the reaction Mo(C2H5)F4* → Mo(C2H4)F4* + H* on Mo(110) | rev-vdW-DF2 | carbon-hydrogen distance in the activated complex (bond being broken): 1.50 Å | magnitude of the imaginary vibrational wavenumber at the saddle point, slab kept rigid: 984 cm-1 | transition-state net Bader charge of the adsorbate: -1.82 e | ΔZPE‡ (forward): -0.16 eV
an isolated pair of neutral Pd and Cs atoms, lowest electronic state found, head-on collision, by centre-of-mass energy | scalar-relativistic MP2 (remark: not checked against measurements) | distance of closest approach at 3000 eV: 0.525 Å
Ni(dmap)2 adsorbed on Ni-terminated δ-Ni2Si(100) (axes b < a < c), dmap: 1-dimethylamino-2-propoxide | detailed balance with unit sticking on rev-vdW-DF2 (remark: this method missed its lab check on binding energies) | common logarithm of the desorption rate coefficient k_des in s⁻¹ at 200 °C: -8.8 | common logarithm of the desorption rate coefficient k_des in s⁻¹ at 300 °C: -4.0 | common logarithm of the desorption rate coefficient k_des in s⁻¹ at 400 °C: -0.7
zincblende boron nitride, B-site vacancy (V_B), charge -1, spin 1, about Cs symmetry, nucleus: N with 4 B at 1.56 to 1.59 Å, 2.45 Å from the atom with the most spin, mean of 4 alike | PBEsol on HSE06 geometries (remark: not a gapped ground state in this method) | ¹⁴N Fermi contact hyperfine constant: 2.85 MHz | ¹⁴N anisotropic hyperfine constant b (A∥ = a + 2b): 1.14 MHz | e²Qq/h (¹⁴N): 0.07 MHz | integrated spin magnetization in the atom's Voronoi volume: 0.036 electrons
an O vacancy in amorphous InGaZnO4, mean over sites | HISS (remark: a learned potential made the glass; not checked against measurements; some of its traps are shallow in r2SCAN, and may ionise in a larger cell) | charge-state transition level (2+/0) under the CBM: 0.18 eV | trap depth below E_C of the (+2/0) level, after any downhill migration hop in each charge state: 0.06 eV | +2/0 transition level below the conduction band, with both charges kept at one site: 0.32 eV
(001)-oriented polar orthorhombic Hf₀.₅Zr₀.₅O₂ (space group Pca2_1) between short-circuited (110)-oriented tungsten electrodes, 8 cation planes thick, ordered alloy, bcc W strained to fit the film, abrupt single-domain model, polarization counted from cubic fluorite, with Y in place of all the outermost cations and 1/2 O removed for each outermost cation at its top interface | r²SCAN+rVV10 (remark: not checked against measurements; such voltages were far off in lab checks, mostly with the wrong sign) | built-in bias from the top-minus-bottom electron barrier difference at zero electric displacement: 0.14 V
amorphous TiO₂ surface with an OH density of 4.1 nm⁻², tricarbonyl(trimethylenemethane)ruthenium adsorbed on a full inhibitor layer of butanethiol (bound by BuSH + OH* → C4H9S* + H2O; 2.7 per nm²), less one molecule per cell,, cell footprint 1.46 nm², gas pressure set to 10 Pa | transition-state theory on rev-vdW-DF2//r²SCAN+rVV10 (remark: not checked against measurements; one patch of a glass that a learned potential made; with estimated vibrations) | lg θ_eq for molecular adsorption at 250 °C, with no reactions considered: -9.4
one gold atom on an unsupported 1T-SnS₂ monolayer with two sulfur vacancies, one on each side, at the closest possible distance | HSE06+rVV10 on r²SCAN+rVV10 geometries (remark: not checked against measurements; leaving the opening costs more) | activation energy for penetration of the sheet from the site where it lands: 0.69 eV
vitreous HfO₂, one Ne atom, lowest-energy site in one cell, centered 2.07 Å from the nearest atom of the pristine glass, shortest contact Ne–O 2.30 Å | r²SCAN+rVV10 (remark: not checked against measurements; a learned potential made the glass) | incorporation energy relative to the isolated gas species (negative if bound): 0.66 eV | zero-point energy (ZPE) contribution to the energy of solution: 0.04 eV
SiH3N(CH3)2 adsorbed on Co/Si-terminated CoSi(100) precovered with 1.3 iPr-amd per nm², 1.56 nm² cell, iPr-amd: N,N'-diisopropylacetamidinate | r²SCAN+rVV10//rev-vdW-DF2 (remark: the same calculation in rev-vdW-DF2 missed its lab check on clean surfaces; it may split as it lands; an adsorbed state may be short-lived; the slab's lower magnetic state isn't used; the clean surface's cell may differ in width) | adsorption energy penalty vs. the clean surface (positive = weaker binding): 0.91 eV
ZrP (space group Fm-3m), (111) top surface, current along [10-1], single crystal with fully diffuse surfaces | r²SCAN + a Boltzmann size-effect model (remark: not checked against measurements; its bulk resistivity comes from a calculation that missed its lab check) | electrical resistivity as a 5 nm thin film at 295 K: 39.2 μΩ·cm | electrical resistivity as a 10 nm thin film at 295 K: 33.0 μΩ·cm | electrical resistivity as a 20 nm thin film at 295 K: 30.2 μΩ·cm
Au (gold) (space group Fm3̄m), (001)-oriented single crystal, current direction [110], completely diffuse boundary scattering at the surfaces | r²SCAN + a Boltzmann size-effect model | electrical resistivity as a 5 nm thin film at 295 K: 8.67 μΩ·cm | electrical resistivity as a 10 nm thin film at 295 K: 6.25 μΩ·cm | electrical resistivity as a 20 nm thin film at 295 K: 4.72 μΩ·cm
α-quartz silica, P–N defect pair (P_Si–N_O), charge +1, spin 1/2, about C1 symmetry, nucleus: O with 2 Si at 1.60 to 1.62 Å, 2.69 Å from the atom with the most spin | HSE | isotropic hyperfine parameter a for ¹⁷O: -2.12 MHz | anisotropic ¹⁷O hyperfine coupling constant b (A∥ = a + 2b): -6.96 MHz | ¹⁷O quadrupolar coupling constant C_Q: -5.37 MHz | electric field gradient asymmetry parameter: 0.37 | integrated spin magnetization in the atom's Voronoi volume: 0.036 electrons | s-orbital spin population in the atom's PAW sphere: 0.001 electrons
clean W(110) surface, reaction Hf(OtBu)4 → Hf(OtBu)3* + OtBu* (Hf(OtBu)4 = tetrakis(tert-butoxo)hafnium) at a full inhibitor layer of trimethoxy(propyl)silane (bound by Si(nPr)(OMe)3 → SiC5H13O2* + CH2O* + ½ H2; 2.0 per nm²), cell footprint 1.48 nm², gas pressure set to 10 Pa | transition-state theory on optB88-vdW//r²SCAN+rVV10 (remark: not checked against measurements; from a constrained structure, not a true saddle; the inhibitors move aside, over an unknown barrier; with estimated vibrations) | lg(k/s⁻¹) for the reaction starting from the adsorbed state, 250 °C: -34.4
single Cr atom on a freestanding h-BN sheet, one layer thick, with a divacancy, adsorption geometry, 70-atom sheet under periodic boundary conditions | r²SCAN+rVV10 | top filled electronic level, measured from the vacuum level on the side where the atom sits: -4.09 eV | LUMO energy relative to the vacuum level on the atom's side: -2.96 eV
pre-reactive complex for the protonolysis reaction RhF₆ + N₂H₄ → Rh(NH₂NH)F₅ + HF in the gas phase, multiplicity = 4 | ωB97M-V//ωB97X-D3(BJ) (remark: not checked against measurements) | enthalpy change from the free reactants at 298 K: -347.0 kJ/mol
c-silicon, N–Se defect pair (Nᵢ–Se_Si), charge +1, Cs symmetry, atom: the defect's N, with 3 Si as neighbours | r²SCAN | on-site force constant along the stiffest axis (all other atoms fixed): 46.4 eV/Å² | second-largest eigenvalue of the single-atom Hessian (all other atoms frozen): 17.1 eV/Å² | on-site IFC (softest axis, other atoms fixed): 3.25 eV/Å²
gas-phase dissociation La(tBu)Cl2⁻ → La(tBu)Cl⁻ (rearranged) + Cl | ωB97M-V//ωB97X-D3(BJ) (remark: not checked against measurements) | dissociation energy at 0 K: 5.50 eV
clean Cu(111) surface, full inhibitor layer of ethanol (bound by EtOH → C2H5O* + ½ H2), 1.48 nm² supercell, coverage of 4.7 molecules/nm² | r²SCAN+rVV10 | vacuum level relative to the Fermi level, E_vac − E_F: 3.20 eV
MoO₂Br₂* + SiCl₃* → MoO₂Br* + SiBrCl₃* step on the (112) surface of tetragonal MoSi₂ with Si termination | harmonic transition-state theory on rev-vdW-DF2 (remark: this method missed its lab check on barriers; further bonds break past the saddle) | log10 of the forward reaction rate per site in s⁻¹ at unit coverages and 200 °C: 3.9 | log10 of the forward reaction rate per site in s⁻¹ at unit coverages and 300 °C: 5.4 | log10 of the forward reaction rate per site in s⁻¹ at unit coverages and 400 °C: 6.5
Hf3AlN (space group Cmcm), r2SCAN structure, axes a < c < b | r²SCAN | specific Sharvin conductance, (001) plane: 0.419 ×10¹⁵ S/m² | specific Sharvin conductance, (100) plane: 0.726 ×10¹⁵ S/m² | specific Sharvin conductance, (010) plane: 0.222 ×10¹⁵ S/m² | specific Sharvin conductance, (110) plane: 0.700 ×10¹⁵ S/m² | specific Sharvin conductance, (101) plane: 0.694 ×10¹⁵ S/m² | specific Sharvin conductance, (011) plane: 0.364 ×10¹⁵ S/m²
gas-phase ion-pair formation e⁻ + Zr(NH2)2(NMe2) → Zr(NH2)(NMe2)⁺ + NH2⁻ + e⁻ | B2GP-PLYP-D3(BJ)//ωB97X-D3(BJ) (remark: not checked against measurements) | 0 K thermochemical threshold energy: 9.47 eV
the reaction RhF6(g) + 3 Al(CH3)3(g) → Rh(s) + 3 Al(CH3)F2(g) + 6 CH3(g) | ωB97M-V with measured sublimation enthalpies (remark: this method missed its lab check) | enthalpy of reaction at 298 K: -8.33 eV
an adlayer of CH3O on Si-terminated PtSi(011) (axes b < a < c), 1.58 nm² cell | rev-vdW-DF2 | work function Φ at 5.1 nm⁻²: 4.03 eV | adsorbate Bader charge, averaged over the adlayer, at 5.1 adsorbates/nm²: -0.79 e
neutral Li atom interacting with a neutral Au atom in vacuum, lowest state found, impact parameter b = 0, vs. E_cm | scalar-relativistic Hartree-Fock (remark: not checked against measurements) | distance of closest approach at 1000 eV: 0.3585 Å | distance of closest approach at 3000 eV: 0.2239 Å
bilayer of a-SiO₂ on top of a-InGaZnO₄, Si atom (bonded to 4 O at 1.59 to 1.63 Å; 2.7 Å from the defect's centre; 2.2 Å into the amorphous SiO2 from the interface) at an O vacancy (charge +2; 3.0 Å into the amorphous SiO2 from the interface) in a stack | HSE06 ΔSCF (remark: atoms' shifts narrowly missed their lab check; one small model of the interface; includes a wider rearrangement of the stack; atoms move off their sites; the frozen core made Si's shifts 12% too large in test molecules; not converged with the cell's size) | change in the same atom's Si 2p binding energy on introducing the defect: 0.37 eV
cubic strontium titanate, Zn-for-Sr substitution (Zn_Sr) | r²SCAN | nearest-neighbour Zn–O distance, charge state +2: 1.96 Å | Zn off-site displacement, q = +2: 0.78 Å | nearest-neighbour Zn–O distance, charge state 0: 2.06 Å | Zn off-site displacement, q = 0: 0.89 Å
zincblende GeSi, Ru-for-Ge substitution (Ru_Ge) | HSE (remark: a further charge may be stable) | most positive stable charge: 0.00 e | lowest stable charge state: -1 e
bare Ru(0001) surface relative to amorphous SiO₂ with 4.1 OH nm⁻², initial uptake of (2,4-dimethylpentadienyl)(ethylcyclopentadienyl)ruthenium with no inhibitor, precursor pressure of 10 Pa | transition-state theory on rev-vdW-DF2//r²SCAN+rVV10 (no better than guessing on published processes) (remark: this method missed its lab check on sticking probabilities; first steps on ideal surfaces, not a film's selectivity; one patch of a glass that a learned potential made; the slab has a lower form; this approach missed its lab check on selectivity; uptake on Ru(0001) may be too high; uptake on SiO2 is rough) | log10 of the uptake rate ratio of Ru(0001) to SiO₂ at 250 °C: 8.1 | log10 of the uptake rate ratio of Ru(0001) to SiO₂ at 350 °C: 6.6
reaction CF₃CH₂I⁺(g) → CF₃CHI⁺(g) + H(g), parent molecule: 1,1,1-trifluoro-2-iodoethane | ωB97M-V//ωB97X-D3(BJ) (remark: not checked against measurements) | dissociation energy at 0 K: 3.40 eV
dissociation of InCl(NH₂)₂ into In(NH₂)₂ and Cl in the gas phase | B2GP-PLYP-D3(BJ)//ωB97X-D3(BJ) (remark: not checked against measurements) | bond dissociation energy D_0: 4.00 eV
cation–anion codoped Pca2₁ ZrO₂ (Y on 6.25% of cation sites, F on 3.12% of anion sites), zero stress, one Zr₃₀Y₂O₆₂F₂ special quasirandom structure (SQS) | r²SCAN (remark: not checked against measurements) | bulk modulus (Voigt–Reuss–Hill average): 200 GPa | Hill average of the shear modulus, μ_H: 102 GPa